## intermetallic WMo [No. 65], (001) biaxial strain, ε = -1.5%
revTPSS results
remark: doubtful
ΔE vs. the undeformed cell: 12.07 meV atom⁻¹

## WSSe [No. 8], under uniaxial strain of -1.5% in the [010] direction
vdW-DF-cx results
average volume per atom: 19.0 A^3/atom

## Li4ZrTiSi2O10 [No. 99], (001) biaxial strain, ε = +2.4%
LAK results
average volume per atom: 10.8 A^3/atom

## PbSnCTe [No. 160]
rVV10 results
average volume per atom: 30.8 A^3/atom

## Sc2InP3 [P-6m2], on the lattice of Sc2GaP3
DFT (r2SCAN) results
mean NN distance: 2.626 angstrom
⟨dNN⟩ (In site, 6-fold coordination): 2.697 angstrom

## W4Se3Te5 [P3m1]
r²SCAN+rVV10 results
directional harmonic mean hole mass ⟨1/mh*⟩⁻¹: 1.521 mₑ

## ZrI4 [P2/c], -2.4% uniaxial strain along [100]
DFT (LDA) results
calculated minimum direct band gap: 1.690 eV

## BiInSe3, sheet, +3.6% uniaxial strain in its plane, at right angles to a shortest lattice vector
DFT (r2SCAN) results
CBM depth below vacuum: 5.04 eV